At the RPBE//rev-vdW-DF2 level, the dissociation of adsorbed BN into B and N adatoms on Si-terminated PtSi(011) (lattice constants b < a < c) (remark: the surface itself rearranges; the barrier may be far too high, as the path may not begin at the reactant's lowest pose) shows an activation barrier from the adsorbed reactant of 2.72 eV.
According to r²SCAN+rVV10//rev-vdW-DF2, the reaction Ru(tmm)* → Ru(CH2C(CH)CH2)* + H* on Ru(10-11) (tmm: trimethylenemethane) (remark: the same calculation in rev-vdW-DF2 missed its lab check) has an activation barrier from the adsorbed reactant of 0.44 eV.
According to r²SCAN+rVV10//rev-vdW-DF2, CH2CHCCH* dissociation to CH2CHCC* + H* at the (110) surface of molybdenum (remark: the same calculation in rev-vdW-DF2 missed its lab check) has an activation barrier from the adsorbed reactant of 1.15 eV and an energy of the transition state relative to the gas-phase reactant of -4.20 eV.
According to rev-vdW-DF2, CH3* dissociation to CH2* + H* at the (111) surface of nickel (remark: this method missed its lab check) has an activation barrier from the adsorbed reactant of 0.65 eV.